## amorphous Al48Ge40Zr12 oxide
r²SCAN+rVV10 results
remark: a learned potential made the glass; this method failed its lab check; its conductivities tend to be low
κ_AF at 600 K: 1.16 W/m·K

## melt-quenched amorphous Si–Al–Zr–O–N (20.3 at.% Si, 15.5 at.% Al, 4 at.% Zr, 36.7 at.% O and 23.5 at.% N)
r²SCAN+rVV10 results
remark: a learned potential made the glass; this method failed its lab check; its conductivities tend to be low
κ_AF at 100 K: 0.455 W/m·K
κ_AF at 150 K: 0.694 W/m·K
κ_AF at 200 K: 0.874 W/m·K
κ_AF at 250 K: 1.01 W/m·K
κ_AF at 400 K: 1.24 W/m·K
κ_AF at 500 K: 1.32 W/m·K

## amorphous Hf33La30Al29Si8 oxide
r²SCAN+rVV10 results
remark: a learned potential made the glass; this method failed its lab check; its conductivities tend to be low
κ_AF at 100 K: 0.369 W/m·K
κ_AF at 150 K: 0.510 W/m·K
κ_AF at 200 K: 0.614 W/m·K
κ_AF at 250 K: 0.689 W/m·K
κ_AF at 400 K: 0.810 W/m·K
κ_AF at 500 K: 0.847 W/m·K

## amorphous Sb33Ge31Se36
r²SCAN+rVV10 results
remark: a learned potential made the glass; this method failed its lab check; its conductivities tend to be low
κ_AF at 600 K: 0.170 W/m·K

## melt-quenched amorphous Sn17.9Ge10.7Zn7.1O64.3
r²SCAN+rVV10 results
remark: a learned potential made the glass; this method failed its lab check; its conductivities tend to be low
κ_AF at 600 K: 0.859 W/m·K

## melt-quenched amorphous Si–Al–O–N (24.5 at.% Si, 15.7 at.% Al, 34.7 at.% O and 25.1 at.% N)
r²SCAN+rVV10 results
remark: a learned potential made the glass; this method failed its lab check; its conductivities tend to be low
κ_AF at 100 K: 0.483 W/m·K
κ_AF at 150 K: 0.753 W/m·K
κ_AF at 200 K: 0.957 W/m·K
κ_AF at 250 K: 1.11 W/m·K
κ_AF at 400 K: 1.38 W/m·K
κ_AF at 500 K: 1.47 W/m·K

## amorphous La49Si23Zr16Sc12 oxide
r²SCAN+rVV10 results
remark: a learned potential made the glass; this method failed its lab check; its conductivities tend to be low
κ_AF at 100 K: 0.390 W/m·K
κ_AF at 150 K: 0.524 W/m·K
κ_AF at 200 K: 0.615 W/m·K
κ_AF at 250 K: 0.677 W/m·K
κ_AF at 400 K: 0.773 W/m·K
κ_AF at 500 K: 0.803 W/m·K

## amorphous Ge16Se84
r²SCAN+rVV10 results
remark: a learned potential made the glass; this method failed its lab check; its conductivities tend to be low
κ_AF at 600 K: 0.131 W/m·K

## melt-quenched amorphous Y19.8Hf16.8O63.4
r²SCAN+rVV10 results
remark: a learned potential made the glass; this method failed its lab check; its conductivities tend to be low
κ_AF at 600 K: 0.965 W/m·K

## melt-quenched amorphous Al–Hf–O–N (29.1 at.% Al, 10.8 at.% Hf, 49.9 at.% O and 10.2 at.% N)
r²SCAN+rVV10 results
remark: a learned potential made the glass; this method failed its lab check; its conductivities tend to be low
κ_AF at 600 K: 1.26 W/m·K

## melt-quenched amorphous Si14.8La8.3Nb6.5Bi4.8O65.6
r²SCAN+rVV10 results
remark: a learned potential made the glass; this method failed its lab check; its conductivities tend to be low
κ_AF at 600 K: 0.682 W/m·K

## melt-quenched amorphous Sn23.9Mg10.8Ga2.6O62.6
r²SCAN+rVV10 results
remark: a learned potential made the glass; this method failed its lab check; its conductivities tend to be low
κ_AF at 600 K: 0.985 W/m·K

## melt-quenched amorphous Al29Zr4Si3.6Li3.2O60.2
r²SCAN+rVV10 results
remark: a learned potential made the glass; this method failed its lab check; its conductivities tend to be low
κ_AF at 600 K: 1.57 W/m·K

## melt-quenched amorphous Ta22Zr7.7O70.3
r²SCAN+rVV10 results
remark: a learned potential made the glass; this method failed its lab check; its conductivities tend to be low
κ_AF at 100 K: 0.389 W/m·K
κ_AF at 150 K: 0.530 W/m·K
κ_AF at 200 K: 0.633 W/m·K
κ_AF at 250 K: 0.709 W/m·K
κ_AF at 400 K: 0.839 W/m·K
κ_AF at 500 K: 0.881 W/m·K

## melt-quenched amorphous Hf–Al–Zr–O–N (25.5 at.% Hf, 7.5 at.% Al, 4.5 at.% Zr, 45 at.% O and 17.5 at.% N)
r²SCAN+rVV10 results
remark: a learned potential made the glass; this method failed its lab check; its conductivities tend to be low
κ_AF at 600 K: 0.994 W/m·K

## amorphous Hf62Y38 oxynitride with 41% N
r²SCAN+rVV10 results
remark: a learned potential made the glass; this method failed its lab check; its conductivities tend to be low
κ_AF at 600 K: 0.874 W/m·K